Calculated properties

formula; symmetry; case; functional; ionization energy [eV]
CuTaO3(11-1) slab; C2/m, No. 12; top layer Cu, then O, from the bulk band edges; HSE06; 6.6
PtSnO4(110) slab; I41md, No. 109; top layer 2 O, then PtSn, from the bulk band edges; r2SCAN; 7.1
Mg2CdSe3(101) slab; Cc, No. 9; top layer Mg2CdSe3, then Mg2CdSe3, from the bulk band edges; r2SCAN+rVV10; 6.4
tantalum pentoxide (Ta2O5); Pmma, No. 51; (102) slab, top layer half a layer of TaO, then O, from the bulk band edges; HSE06; 6.9
ordered Sr0.5Ca0.5O2(20-1) slab; C2/m, No. 12; top layer O, then Sr, from the bulk band edges; r2SCAN; 4.1
C24H24Cl6Cu2N4O8; P-1; (001) surface, ending in H (out of CuO2H3) over C, N, H (out of CH), C (out of CCl), N, CH, C, C, C (out of CCl) and H, from the bulk band edges; HSE06; 6.9
ordered Mg0.5Cd0.5Te(100) slab; P-4m2, No. 115; top layer MgTe, then CdTe, from the bulk band edges; r2SCAN+rVV10; 5.8
Ga2GeTe(001) slab; I-42d, No. 122; top layer half a layer of Ga, then GeTe, from the bulk band edges; HSE06; 4.7